We ran transition-state theory on RPBE//r2SCAN+rVV10 on the etch step (*Si)3SiF + HCl(g) → (*Si)2SiClF + *SiH (HCl breaking the Si-Si back bond) on Si(111), with one F on each top Si atom (1.15 nm² cell) (remark: r2SCAN+rVV10 missed its lab check on barriers) and found that its log10 of the forward rate per vacant site (s⁻¹) from the gas at a reactant partial pressure of 1 Torr and 25 °C is -33.6, its log10 of the forward rate per vacant site (s⁻¹) from the gas at a reactant partial pressure of 1 Torr and 250 °C is -17.9 and its log10 of the forward rate per vacant site (s⁻¹) from the gas at a reactant partial pressure of 1 Torr and 600 °C is -9.3. When Co(CO)* → Co* + CO* on the Al/Co-terminated (110) surface of CoAl is calculated with harmonic transition-state theory on RPBE//rev-vdW-DF2 (remark: the program warned about an electronic state), the base-10 logarithm of the forward reaction rate constant in s⁻¹ at 200 °C is 11.4, the base-10 logarithm of the forward reaction rate constant in s⁻¹ at 300 °C is 11.6 and the base-10 logarithm of the forward reaction rate constant in s⁻¹ at 400 °C is 11.7. When a Ga atom (neighbours O at 1.79, 1.79 and 1.83 Å; nearest metal Ga at 2.73 Å; 1.98 Å from the defect) at an O vacancy holding one H (charge 0; as H on metal; the missing O was bonded to 2 Ga and 1 Zn; nearest metals Ga at 1.8 Å, Ga at 2.0 Å, Zn at 2.4 Å, Ga at 3.1 Å and Ga at 3.1 Å) in Ga-Zn-O in the amorphous phase (Ga:Zn at. ratio 5:1) is calculated with LAK on r2SCAN geometries (remark: not checked against measurements; a learned potential made the glass; the isotropic part lacks core polarization; this form is never the stable one in HSE06), the A_iso(⁶⁹Ga) is 495 MHz, the ⁶⁹Ga hyperfine tensor principal component with the smallest absolute value is 433 MHz, the intermediate-magnitude principal value of the ⁶⁹Ga hyperfine tensor is 436 MHz and the largest-magnitude principal value of the ⁶⁹Ga hyperfine tensor is 617 MHz. We ran LC-ωPBE-D3(BJ)/SMD//B3LYP-D4 on Ge–Si bond cleavage in GeHF2-SiH3 (a cluster model of SiGe) by HF in aqueous solution (explicit solvation by 3 extra waters, 1 molar etchant, direct channel, not via an adduct) (remark: this method missed its lab check; ωB97M-V's barriers for Ge and SiGe are far above those from measured etch rates) and found that its Gibbs energy of activation at 25 °C taken as the largest increase from the reactants or any preceding minimum is 188.6 kJ/mol and its base-10 logarithm of the per-bond Eyring rate in s⁻¹ at 25 °C and an etchant concentration of 1 mol L⁻¹ is -20.2. We ran rev-vdW-DF2 on oxygen loss from adsorbed HCHO (HCHO* → CH2* + O*) on the Mo/Si-terminated (110) slab of tetragonal MoSi2 (remark: not checked against measurements) and found that its Δ_rE for separately adsorbed species is -0.84 eV. When an In atom (with a share of the trapped electrons; neighbours O at 2.22, 2.28, 2.34, 2.40 and 2.43 Å; nearest metal In at 3.03 Å; 2.95 Å from the defect) at interstitial H (charge -1; as a hydroxyl; nearest metals In at 2.6 Å, In at 2.7 Å, In at 2.9 Å, Ga at 3.1 Å and In at 3.3 Å) in amorphous InGaZnO4 of low density (5.53 g/cm³) is calculated with LAK on r2SCAN geometries (remark: such values missed their lab check, which had only other elements; a learned potential made the glass; metals trap two of the electrons, and in HSE06 such forms are almost never as stable as charge +1), the ¹¹⁵In quadrupolar coupling constant C_Q is -280 MHz and the quadrupolar asymmetry parameter η_Q is 0.36. We ran ωB97M-V//ωB97X-D3(BJ) on anion dissociation (InFCl2⁻ → InFCl⁻ + Cl, gas phase) (remark: not checked against measurements) and found that its energy of dissociation at 0 K is 2.84 eV. We ran ωB97X-D3(BJ) on gaseous GaCl3(NHMe2)⁻ (doublet, anion of: trichloro(dimethylamine)gallium) and found that its Hirshfeld charge on Ga is 0.19 e, its minimum Hirshfeld charge on a single Cl atom is -0.45 e, its most positive chlorine Hirshfeld atomic charge is -0.38 e, its Hirshfeld charge on the dimethylamine ligand is 0.07 e, its Hirshfeld atomic spin population of gallium is 0.58 and its minimum Hirshfeld atomic spin population ρ_s(Cl) is 0.09. When CH3C(C)N(ads) → CH3CC(ads) + N(ads) on the Co(0001) surface is calculated with harmonic transition-state theory on optB88-vdW//rev-vdW-DF2 (remark: the same calculation in rev-vdW-DF2 missed its lab check on barriers), the base-10 logarithm of the forward reaction rate constant in s⁻¹ at 200 °C is 4.4, the base-10 logarithm of the forward reaction rate constant in s⁻¹ at 300 °C is 6.0, the base-10 logarithm of the forward reaction rate constant in s⁻¹ at 400 °C is 7.1 and the log10 of the backward rate constant in site⁻¹ s⁻¹ at 300 °C and unit coverages is 3.0. We ran PBEsol on the point defect Au(Pt) in fcc Pt (remark: this method missed its lab check) and found that its principal value of the isotropic elastic dipole tensor, P (positive = expansive) is 3.2 eV. We ran transition-state theory on r2SCAN+rVV10 on one Ne atom in a-TiO2 (single-cell bottleneck in a ring containing 5 titanium and 5 oxygen atoms, center-to-nearest-atom distance 1.34 Å in the pristine glass, closest approach 2.27 Å between Ne and O) (remark: not checked against measurements; a learned potential made the glass; bonds of the glass change; the top is approximate, as no saddle converged; uncertain by an order of magnitude or more; a real film may be far more permeable) and found that its log10(P in mol/m/s/Pa) for the given cell, dilute-gas regime, 25 °C is -46.9, its log10(P in mol/m/s/Pa) for the given cell, dilute-gas regime, 200 °C is -34.6 and its log10(P in mol/m/s/Pa) for the given cell, dilute-gas regime, 400 °C is -28.4. We ran r²SCAN on non-polar orthorhombic HfO2 (space group Pbcn) doped with 18.8 cat.% Sb and charge-balanced by oxygen vacancies on 4.69% of oxygen sites (unstressed, disorder represented by a single Hf26Sb6O61 quasirandom cell) (remark: not checked against measurements) and found that its calculated energy band gap (counting any defect levels) is 2.6 eV. When the gas-phase reaction Sn(vinyl)Cl3 → SnHCl3 + C2H2 is calculated with transition-state theory on ωB97M(2)//PBE0-D3(BJ) (remark: not checked against measurements), the log10 of the first-order rate coefficient at the high-pressure limit, in s⁻¹, at 200 °C is -26.6, the log10 of the first-order rate coefficient at the high-pressure limit, in s⁻¹, at 300 °C is -19.5 and the log10 of the first-order rate coefficient at the high-pressure limit, in s⁻¹, at 400 °C is -14.6. When a surface N atom (bonded to 5 Ti, and to Al of the adsorbate; 0.1 Å above the adsorbate-free surface's top heavy atom) beside intact adsorbed AlMe3 on bare TiN (100) substrate (adsorbed at a surface density of 0.86 × 10¹⁴ per cm²) is calculated with r2SCAN+rVV10, the distance from N to its nearest bonded Ti neighbour is 2.18 angstrom, the max. N-Ti bond distance is 2.19 angstrom and the distance from surface N to the bonded Al atom of the adsorbate is 1.94 angstrom. When gaseous W(SiMe3)F5 (name: pentafluoro(trimethylsilyl)tungsten) is calculated with binary-encounter-Bethe (BEB) theory on Hartree-Fock orbitals with an ωB97M-V threshold (remark: not checked against measurements; Hartree-Fock's electronic state may differ from DFT's), the total EI cross section (70 eV) is 18.1 Å², the total EI cross section (100 eV) is 18.7 Å², the total EI cross section (200 eV) is 16.1 Å², the total EI cross section (500 eV) is 10.1 Å² and the total EI cross section (1000 eV) is 6.31 Å². When the isolated neutral Br–La diatomic system (lowest-energy state found, separate α and β spatial orbitals) is calculated with scalar-relativistic Hartree-Fock (remark: unlike r2SCAN's), the twice the total spin projection (2S_z) at 0.45 Å is 0.00, the twice the total spin projection (2S_z) at 1 Å is 2, the twice the total spin projection (2S_z) at 1.1 Å is 2, the twice the total spin projection (2S_z) at 1.4 Å is 4, the twice the total spin projection (2S_z) at 1.8 Å is 0.00 and the twice the total spin projection (2S_z) at 2 Å is 0.00.